{"compound": "Pt2CuAl", "space_group": "No. 65", "method": "DFT-r2SCAN", "density of states within about 0.2 eV of the Fermi level [states/eV per atom]": 0.286, "mean Fermi velocity [10⁵ m/s]": 7.876, "energy relative to the P4/mmm structure [meV/atom]": 38.01}
{"compound": "MnCo2Al", "space_group": "Fm-3m", "method": "vdW-DF2", "density of states within about 0.2 eV of the Fermi level [states/eV per atom]": 0.584, "mean Fermi velocity [10⁵ m/s]": 1.620, "spin polarisation near the Fermi level [%]": 80.29, "largest spin moment on one atom [μB]": 2.627}
{"compound": "PtCu2Zn3", "space_group": "P4/mmm", "system": "on the lattice of PtAu2Zn3", "method": "DFT-PBEsol", "density of states within about 0.2 eV of the Fermi level [states/eV per atom]": 0.281}
{"compound": "BaCu2Al", "space_group": "No. 166", "system": "+0.75% uniaxial strain along [0001]", "method": "DFT-r2SCAN", "density of states within about 0.2 eV of the Fermi level [states/eV per atom]": 0.474, "mean Fermi velocity [10⁵ m/s]": 6.096, "energy relative to the unstrained cell [meV/atom]": 0.286, "uniaxial stress, positive in tension [GPa]": 0.614}
{"compound": "NbRh2Cu", "space_group": "No. 123", "method": "DFT-r2SCAN", "density of states within about 0.2 eV of the Fermi level [states/eV per atom]": 0.233, "mean Fermi velocity [10⁵ m/s]": 5.133}
{"compound": "hafnium monosilicide", "space_group": "No. 63", "method": "DFT-HSE06", "density of states within about 0.2 eV of the Fermi level [states/eV per atom]": 0.209}
{"compound": "Co5Pd", "space_group": "No. 164", "system": "at 5 GPa", "method": "DFT (LDA)", "density of states within about 0.2 eV of the Fermi level [states/eV per atom]": 1.138, "spin polarisation near the Fermi level [%]": -69.40, "largest spin moment on one atom [μB]": 1.680}
{"compound": "HfRuCoSi", "space_group": "F-43m", "method": "HSEsol", "density of states within about 0.2 eV of the Fermi level [states/eV per atom]": 0.217, "spin polarisation near the Fermi level [%]": 99.99, "shear modulus (Hill average) [GPa]": 89.03, "Young's modulus (Hill average) [GPa]": 235.4, "elastic constant C11 [GPa]": 317.5, "elastic constant C12 [GPa]": 171.4}
{"compound": "NbPt3", "space_group": "Pm-3m", "method": "SCAN", "density of states within about 0.2 eV of the Fermi level [states/eV per atom]": 1.205, "mean Fermi velocity [10⁵ m/s]": 2.709}
{"compound": "V5Pt", "space_group": "Cmmm", "method": "DFT-HSE06", "density of states within about 0.2 eV of the Fermi level [states/eV per atom]": 0.563}
{"compound": "Ti2TaMo2", "space_group": "No. 166", "method": "DFT-HSE06", "density of states within about 0.2 eV of the Fermi level [states/eV per atom]": 0.745}
{"compound": "Si3Al5", "space_group": "No. 65", "system": "on the lattice of Ga3Al5", "method": "WC", "density of states within about 0.2 eV of the Fermi level [states/eV per atom]": 0.431}